Crystal, System, Functional, Remark, Result
amorphous oxide with a metal composition of In:Ga:Zn = 3:1:1, "In atom (bonded to 5 O; 3.48 Å from the defect) at an O vacancy holding two H (charge 0; as two H on metals; the missing O was bonded to 1 In and 3 Zn; nearest metals Zn at 1.9 Å, Zn at 2.1 Å, In at 2.1 Å, Zn at 2.8 Å and Zn at 3.3 Å)", HSE06 on r2SCAN geometries, "such values missed their lab check, which had only other elements; a learned potential made the glass", quadrupole coupling C_Q of ¹¹⁵In 231 MHz
amorphous oxide with a metal composition of In:Ga:Zn = 2:1:1, "In atom (bonded to 6 O; 3.88 Å from the defect) at interstitial H (charge -1; as H on metal; nearest metals In at 1.9 Å, In at 2.0 Å, Ga at 3.2 Å, Ga at 3.3 Å and In at 3.3 Å)", LAK on r2SCAN geometries, "such values missed their lab check, which had only other elements; a learned potential made the glass; usually not the lowest form at this charge", quadrupole coupling C_Q of ¹¹⁵In 314 MHz
a-InGaZnO4 at a low density of 4.75 g/cm³, "In atom (bonded to 5 O; 3.86 Å from the defect) at an O vacancy (charge +2; the missing O was bonded to 2 In and 1 Ga; nearest metals In at 1.9 Å, In at 2.5 Å, Ga at 2.7 Å, Ga at 3.4 Å and In at 3.8 Å)", HSE06 on r2SCAN geometries, "such values missed their lab check, which had only other elements; a learned potential made the glass", quadrupole coupling C_Q of ¹¹⁵In -222 MHz
amorphous oxide with a metal composition of In:Ga:Zn = 10:1:1, "In atom (bonded to 5 O; 3.65 Å from the defect) at interstitial H (charge +1; as a hydroxyl; nearest metals In at 2.6 Å, In at 2.6 Å, Ga at 2.7 Å, In at 3.1 Å and Zn at 3.2 Å)", r2SCAN, "such values missed their lab check, which had only other elements; a learned potential made the glass", quadrupole coupling C_Q of ¹¹⁵In -130 MHz; field-gradient asymmetry η 0.82
amorphous In-Ga oxide (In:Ga = 1:1), "In atom (bonded to 5 O; 3.68 Å from the defect) at an O vacancy holding one H (charge -1; as H on metal; the missing O was bonded to 1 In and 2 Ga; nearest metals Ga at 1.9 Å, Ga at 2.1 Å, In at 2.2 Å, In at 3.5 Å and Ga at 3.7 Å)", LAK on r2SCAN geometries, "such values missed their lab check, which had only other elements; a learned potential made the glass; metals trap two of the electrons, and in HSE06 such forms are almost never as stable as charge +1", quadrupole coupling C_Q of ¹¹⁵In 292 MHz
amorphous In-Ga-Zn oxide (In:Ga:Zn = 2:2:1), "In atom (bonded to 6 O; to 5 O without the defect; 2.92 Å from the defect) at interstitial H (charge -1; as a hydroxyl; nearest metals Ga at 2.7 Å, Zn at 2.7 Å, In at 2.9 Å, In at 2.9 Å and In at 3.1 Å)", HSE06 on r2SCAN geometries, "such values missed their lab check, which had only other elements; a learned potential made the glass; metals trap two of the electrons, and in HSE06 such forms are almost never as stable as charge +1", quadrupole coupling C_Q of ¹¹⁵In -246 MHz
"indium zinc oxide (amorphous, 5 In per 1 Zn)", "In atom (bonded to 5 O at 2.06 to 2.16 Å), pristine, quenched model 2", r2SCAN, "such values missed their lab check, which had only other elements; a learned potential made the glass", quadrupole coupling C_Q of ¹¹⁵In -58 MHz; field-gradient asymmetry η 0.20
amorphous In-Zn oxide (In:Zn = 2:1), "In atom (bonded to 6 O; 2.74 Å from the defect) at interstitial H (charge +1; as a hydroxyl; nearest metals Zn at 2.3 Å, In at 2.6 Å, In at 2.7 Å, In at 2.8 Å and In at 2.8 Å)", LAK on r2SCAN geometries, "such values missed their lab check, which had only other elements; a learned potential made the glass; the sign means little, as η is near 1", quadrupole coupling C_Q of ¹¹⁵In -211 MHz